Within SevenNet-0 (machine-learned potential), a Zn substitutional on Ni (ZnNi) in nickel monosilicide (NiSi) (No. 59) (1 of 16 replaced) (remark: doubtful: it relaxed to a cell whose proportions differ from the given one's by over 8%) is found to have a substitution energy of 1.7 eV.

a ZrLiSiAs(100) slab (No. 129) (film 5.4 angstroms in thickness) was studied in DFT-LDA (remark: doubtful: it includes the strain energy of another functional's geometry), where its surface energy equals 2.0 J/m².

Within DFT-LDA, the (010) surface plane of silver indium disulfide (AgInS2) (No. 33) (film 12.3 angstroms in thickness) is found to have an ionization potential of 6.0 eV.

Within GGA-PBEsol, Nb substituting for Ti in TiAl2 (I41/amd) (1 in 8) is found to have a lattice constant a of 3.936 Å, a lattice constant c of 24.17 Å, a mean distance from the doped site to its 12 nearest neighbours of 2.826 Å and a change in volume per atom of 0.246 %.

Within CHGNet 0.3.0 (machine-learned potential), SrPbMgMoO6 (No. 82) (remark: doubtful: the cell and its end members may not have kept one structure) is found to have an energy of mixing from Sr2MgMoO6 and Pb2MgMoO6 in the I4/m structure of 0.142 meV/atom.

a CaCuP(11-20) slab (No. 194) (film 8.0 angstroms in thickness) was studied in optB86b-vdW, where its electron affinity equals 3.1 eV.

Ti3SeS2 (No. 187) was studied in GFN1-xTB (tight binding), where its density of states within about 0.4 eV of the Fermi level equals 2.717 states/eV per atom.

Within GGA-PBE, a neutral O vacancy defect (Va(O)) (next to 1 Ti and 2 V) in TiVO4 (No. 65) (cell size N_atoms = 24) is found to have a density of states within about 0.4 eV of the Fermi level of 0.417 states/eV per atom, a spin polarisation near the Fermi level of 80.28 %, a net spin moment of the cell of 5.999 μB and a largest spin moment on one atom of 1.345 μB.

Within DFT-LDA, a neutral Ga vacancy defect (VGa) in a sheet of gallium monoselenide (GaSe) (in-plane strain εxx = εyy = -0.8%, 36 atoms per cell) (remark: doubtful: the moment doesn't fit the electron count, so bands are partly filled on this k-mesh) is found to have a net spin moment of the cell of 0.620 μB and a largest spin moment on one atom of 0.027 μB.

K2TaBiO6 (No. 225) was studied in GGA-PBEsol, where its volume equals 14 Å³ per atom.

an ordered CdSe0.5Te0.5(11-20) slab (No. 156) (film 4.5 angstroms in thickness) was studied in PBE0@PBE, where its ionization potential equals 6.6 eV.

The (11-20) surface of In2CS (R3m) (3.8 Å film) was studied in GGA-PBE, where its computed band gap equals 1.0 eV.

MgAg (No. 156) was studied in GGA-PBEsol (remark: doubtful), where its density of states within about 0.4 eV of the Fermi level equals 0.284 states/eV per atom.

VTaC2 (No. 174) was studied in GGA-PBEsol, where its volume equals 11 Å³ per atom.

Within GGA-PBEsol, RhCo (P-6m2) is found to have a spin polarisation near the Fermi level of -6.36 % and a largest spin moment on one atom of 1.824 μB.

Within GGA-PBEsol, the (100) surface of Mg4CdS5 (I-4m2) (4.0 Å film) is found to have a surface energy of 0.5 J/m².

a TiCo2Al2(110) slab (No. 107) (film 4.0 angstroms in thickness) was studied in GGA-PBEsol, where its mean distance to the nearest neighbour equals 2.372 Å, its distance between the film's outermost nuclei equals 2.314 Å and its shortest distance between two atoms equals 2.313 Å.

Within GGA-PBEsol, Li4TaBiNbVO12 (R3) is found to have an elastic constant C33 of 232.7 GPa, an elastic constant C44 of 55.71 GPa, a highest zone-centre vibration of the computed cell of 875.1 cm⁻¹, an energy of mixing from Li4TaBiNb2O12 and Li4TaBiV2O12 in the R3 structure of 3.658 meV/atom, a Poisson's ratio (Hill average) of 0.261 and a longitudinal speed of sound in a polycrystal of 5.719 km/s.

A two-dimensional crystal of ScGe2SbS5 (No. 156) (1L) was studied in r²SCAN (remark: doubtful), where its ionization potential equals 6.5 eV.

Ba3SrSn4O12 (Im-3m) was studied in GGA-PBE, where its volume equals 15 Å³ per atom.

Within MACE-MPA-0 (machine-learned potential), caesium nickel chloride (CsNiCl3) (No. 194) is found to have a formation energy of -1.3 eV per atom.

Within r2SCAN+SOC, a neutral N-on-C antisite in Zr2CN (P4/mmm) (32-atom cell) is found to have a density of states within about 0.4 eV of the Fermi level of 0.252 states/eV per atom.

A neutral N interstitial (N(i)) in ordered In0.2Al0.8N (No. 166) (40-site supercell, all Δμ = 0 relative to the elemental phases) was studied in PET-OMat-S (machine-learned potential), where its formation energy equals 3.8 eV.

Within GGA-PBE, WPb2 (P6222) is found to have a lattice constant a of 5.575 Å, a lattice constant c of 7.625 Å, a density of 14.52 g/cm³, a mean distance to the nearest neighbour of 2.994 Å and a shortest distance between two atoms of 2.994 Å.